HCNH⁻(g) → NH(g) + CH⁻(g), parent molecule: iminomethyl radical by ωB97M-V//ωB97X-D3(BJ) (remark: not checked against measurements) => ΔE of dissociation at 0 K 6.16 eV
gas-phase dissociation GeMe2(NH2)⁺ → GeMe(NH2)⁺ + CH3 by ωB97M-V//ωB97X-D3(BJ) (remark: not checked against measurements) => ΔE of dissociation at 0 K 3.68 eV
gas-phase dissociation Se(NH2)(OiPr)⁻ → Se(NH2) + OiPr⁻ by ωB97M-V//ωB97X-D3(BJ) (remark: not checked against measurements) => ΔE of dissociation at 0 K 0.82 eV
the gas-phase dissociation Si(nPr)Cl3⁻ → SiCl3 + nPr⁻ by ωB97M-V//ωB97X-D3(BJ) (remark: not checked against measurements) => ΔE of dissociation at 0 K 4.28 eV
the gas-phase dissociation MoCp2Cl2⁺ → MoCp2Cl + Cl⁺ by ωB97M-V//ωB97X-D3(BJ) (remark: not checked against measurements) => ΔE of dissociation at 0 K 9.16 eV
GaHBr⁺ → GaBr⁺ + H (gas phase) by ωB97M-V//ωB97X-D3(BJ) (remark: not checked against measurements) => ΔE of dissociation at 0 K 3.17 eV
gas-phase dissociation V(OMe)2⁻ → V(OMe)⁻ + OCH3 by ωB97M-V//ωB97X-D3(BJ) (remark: not checked against measurements) => ΔE of dissociation at 0 K 4.35 eV
the gas-phase dissociation SnH2(OH)2⁻ → SnH2(OH)⁻ + OH by ωB97M-V//ωB97X-D3(BJ) (remark: not checked against measurements) => ΔE of dissociation at 0 K 2.05 eV
gas-phase dissociation Si(O)HMe⁻ → Si(O)Me + H⁻ by ωB97M-V//ωB97X-D3(BJ) (remark: not checked against measurements) => ΔE of dissociation at 0 K 3.26 eV
gas-phase elimination of an atomic chlorine anion from GaCl2(OSiH3)⁻ to leave GaCl(OSiH3) by ωB97M-V//ωB97X-D3(BJ) (remark: not checked against measurements) => ΔE of dissociation at 0 K 2.38 eV
C2F3I⁺ → C2F3⁺ + I (gas phase), parent molecule: trifluoroiodoethylene by ωB97M-V//ωB97X-D3(BJ) (remark: not checked against measurements; a ground state's spin is unsure) => ΔE of dissociation at 0 K 3.55 eV
AuF2⁺ → AuF⁺ + F (gas phase) by ωB97M-V//ωB97X-D3(BJ) (remark: not checked against measurements) => ΔE of dissociation at 0 K 1.70 eV
dissociation of rearranged CoBr3⁺ into CoBr2⁺ and Br in the gas phase by ωB97M-V//ωB97X-D3(BJ) (remark: not checked against measurements; a ground state's spin is unsure) => ΔE of dissociation at 0 K 1.96 eV
gas-phase dissociation CuCl(SMe2)⁺ → Cu(SMe2) + Cl⁺ by ωB97M-V//ωB97X-D3(BJ) (remark: not checked against measurements; the double hybrid and the other functionals disagree) => ΔE of dissociation at 0 K 9.17 eV
MoF(OH)⁻ + F dissociation channel of isolated MoF2(OH)⁻ by ωB97M-V//ωB97X-D3(BJ) (remark: not checked against measurements; a ground state's spin is unsure) => ΔE of dissociation at 0 K 5.61 eV
the gas-phase dissociation InCl(NEt2)⁻ → InCl + NEt2⁻ by ωB97M-V//ωB97X-D3(BJ) (remark: not checked against measurements) => ΔE of dissociation at 0 K 2.35 eV
gas-phase dissociation GeH2Et2⁺ → GeH2Et + C2H5⁺ by ωB97M-V//ωB97X-D3(BJ) (remark: not checked against measurements) => ΔE of dissociation at 0 K 2.22 eV
gas-phase dissociation InMe2(OSiMe3)⁻ → InMe(OSiMe3) + CH3⁻ by ωB97M-V//ωB97X-D3(BJ) (remark: not checked against measurements) => ΔE of dissociation at 0 K 3.32 eV
the gas-phase dissociation Rh(iPr-amd)⁺ → Rh⁺ + iPr-amd, iPr-amd: N,N'-diisopropylacetamidinato by ωB97M-V//ωB97X-D3(BJ) (remark: not checked against measurements; an atom's spin-orbit lowering may be too small) => ΔE of dissociation at 0 K 4.13 eV
SiHClBrI⁺ → SiHClBr⁺ + I (gas phase) by ωB97M-V//ωB97X-D3(BJ) (remark: not checked against measurements) => ΔE of dissociation at 0 K 0.98 eV
the gas-phase dissociation SnCl4(thf)⁺ (in loosely held pieces) → SnCl3(thf)⁺ + Cl, thf: tetrahydrofuran by ωB97M-V//ωB97X-D3(BJ) (remark: not checked against measurements) => ΔE of dissociation at 0 K 0.74 eV
gas-phase elimination of an atomic hydrogen anion from AsHI⁻ to leave AsI by ωB97M-V//ωB97X-D3(BJ) (remark: not checked against measurements) => ΔE of dissociation at 0 K 3.72 eV
gas-phase dissociation Ga(OEt)3⁻ → Ga(OEt)2 + OEt⁻ by ωB97M-V//ωB97X-D3(BJ) (remark: not checked against measurements) => ΔE of dissociation at 0 K 2.90 eV
unimolecular decomposition of isolated AuCl(N2)⁺ to Cl and a rearranged Au(N2)⁺ ion by ωB97M-V//ωB97X-D3(BJ) (remark: not checked against measurements) => ΔE of dissociation at 0 K 1.89 eV
gas-phase dissociation TiCpCl2⁺ → TiCl2 + Cp⁺ by ωB97M-V//ωB97X-D3(BJ) (remark: not checked against measurements; unsure, as CCSD(T) disagrees) => ΔE of dissociation at 0 K 4.37 eV
gas-phase dissociation Y(tBu)Cl2⁺ → YCl2 + tBu⁺ by ωB97M-V//ωB97X-D3(BJ) (remark: not checked against measurements) => ΔE of dissociation at 0 K 1.89 eV
the gas-phase dissociation TaCl5(thf)⁺ → TaCl4(thf) + Cl⁺, thf: tetrahydrofuran by ωB97M-V//ωB97X-D3(BJ) (remark: not checked against measurements) => ΔE of dissociation at 0 K 7.08 eV
gas-phase elimination of an atomic hydrogen anion from H3PO4⁻ to leave HOPO2OH, parent molecule: phosphoric acid by ωB97M-V//ωB97X-D3(BJ) (remark: not checked against measurements; the ion is at best metastable) => ΔE of dissociation at 0 K 3.92 eV
SiF(NCO)⁻(g) → SiF(g) + NCO⁻(g) by ωB97M-V//ωB97X-D3(BJ) (remark: not checked against measurements) => ΔE of dissociation at 0 K 2.17 eV
gas-phase dissociation NiCl2(NMe3)⁻ → NiCl2⁻ + NMe3 by ωB97M-V//ωB97X-D3(BJ) (remark: not checked against measurements) => ΔE of dissociation at 0 K 0.38 eV
the gas-phase dissociation TiMeF2⁻ → TiMeF + F⁻ by ωB97M-V//ωB97X-D3(BJ) (remark: not checked against measurements; a ground state's spin is unsure) => ΔE of dissociation at 0 K 3.92 eV
the gas-phase dissociation SiMe2Cl2⁻ → SiMeCl2⁻ + CH3 by ωB97M-V//ωB97X-D3(BJ) (remark: not checked against measurements; the ion is at best metastable) => ΔE of dissociation at 0 K 1.58 eV